First-principles data

Compound  Symmetry  Theory  Result  measured
rhombohedral La2NiMnO6  R-3  r2SCAN+rVV10  density 7.08 g/cm³; cohesive energy 6.30 eV/atom  -
Hf$_3$Zr$_2$Pb$_2$C$_4$  R$\bar{3}$m  DFT (r2SCAN)  density 10.83 g/cm³; energy above competing phases 47 meV/atom; cohesive energy 6.89 eV/atom; states at Fermi level 0.27 per eV per atom  -
LaAuO$_3$  Pbcm  DFT (r2SCAN)  density 8.43 g/cm³; cohesive energy 5.27 eV/atom  -
MgCrV$_2$O$_6$  R3  r2SCAN+rVV10  density 4.67 g/cm³; energy above competing phases 33 meV/atom; cohesive energy 5.96 eV/atom  -
Na3Fe(PO4)2  C2/c  r2SCAN+U  density 3.31 g/cm³; energy above competing phases -15 meV/atom  -
NaTl$_2$CrCl$_6$  P$\bar{3}$m1  r2SCAN+rVV10  density 4.35 g/cm³; energy above competing phases 20 meV/atom; cohesive energy 3.31 eV/atom  -
ordered Rb$_{0.2}$K$_{0.8}$Cl  Pmmm  r2SCAN+rVV10  density 2.10 g/cm³; cohesive energy 3.35 eV/atom  -
half-Heusler TiIrSb  F$\bar{4}$3m  DFT (r2SCAN)  density 10.40 g/cm³; energy above competing phases -230 meV/atom; cohesive energy 5.72 eV/atom  -
MnFeCoSi  P4$_2$/mmc  DFT (r2SCAN)  density 7.62 g/cm³; energy above competing phases 74 meV/atom; cohesive energy 4.63 eV/atom; states at Fermi level 0.33 per eV per atom  -
GdWO$_4$Br  C2/m  r2SCAN+rVV10  density 6.33 g/cm³; energy above competing phases 0 meV/atom; cohesive energy 6.38 eV/atom  -
CaLaScO4  Cmc21  DFT (PBE)  density 4.74 g/cm³; energy above competing phases 80 meV/atom; cohesive energy 6.52 eV/atom  -
TiRe$_2$Al  Fm$\bar{3}$m  DFT (r2SCAN)  density 12.76 g/cm³; cohesive energy 6.05 eV/atom; states at Fermi level 1.18 per eV per atom  -
YCo$_2$O$_4$  I4$_1$/a  DFT (r2SCAN)  density 6.03 g/cm³; energy above competing phases 102 meV/atom; cohesive energy 5.70 eV/atom  -
Sn$_9$Si$_{16}$O$_{30}$S$_{20}$  C2  r2SCAN+rVV10  density 3.21 g/cm³; cohesive energy 5.40 eV/atom  -
Ag2HgO2  P41212  DFT (r2SCAN)  density 9.19 g/cm³; energy above competing phases -19 meV/atom; cohesive energy 2.65 eV/atom  -
portlandite Ca(OH)$_2$  -  r2SCAN+rVV10  density 2.34 g/cm³; energy above competing phases -40 meV/atom; cohesive energy 4.57 eV/atom  density 2240 kg/m³, or 2.24 g/cm³ (hexagonal, 298 K), cohesive energy 2097.9 kJ/mol (298 K, enthalpy of atomisation at 298.15 K)
K2PdF6  P-3m1  r2SCAN+rVV10  density 3.94 g/cm³; energy above competing phases -121 meV/atom; cohesive energy 3.66 eV/atom  -
Li$_2$HfO$_3$  C2/c  DFT (r2SCAN)  density 6.69 g/cm³; energy above competing phases -23 meV/atom; cohesive energy 6.01 eV/atom  Li2HfO3 (Cc): density 6.54 g/cm³ (directly measured, not X-ray density)
Cr2RhS4  Fd-3m  DFT (r2SCAN)  density 4.53 g/cm³; energy above competing phases 131 meV/atom; cohesive energy 4.24 eV/atom; states at Fermi level 0.34 per eV per atom  -
CsInCl$_3$  Fm$\bar{3}$m  r2SCAN+rVV10  density 3.63 g/cm³; energy above competing phases 30 meV/atom; cohesive energy 3.25 eV/atom  -
U$_2$C$_2$As  C2/m  DFT (r2SCAN)  density 10.76 g/cm³; energy above competing phases -12 meV/atom; cohesive energy 6.45 eV/atom; states at Fermi level 0.30 per eV per atom  -
NbAu$_2$Zn  Fm$\bar{3}$m  DFT (r2SCAN)  density 13.61 g/cm³; energy above competing phases 141 meV/atom; cohesive energy 3.75 eV/atom; states at Fermi level 0.54 per eV per atom  -
zincospiroffite (Zn$_2$Te$_3$O$_8$)  -  DFT (r2SCAN)  density 5.54 g/cm³; energy above competing phases -15 meV/atom; cohesive energy 3.78 eV/atom  -
Ba$_5$IrPb$_2$  Fmmm  DFT (r2SCAN)  density 6.62 g/cm³; energy above competing phases 35 meV/atom; cohesive energy 3.42 eV/atom; states at Fermi level 0.25 per eV per atom  -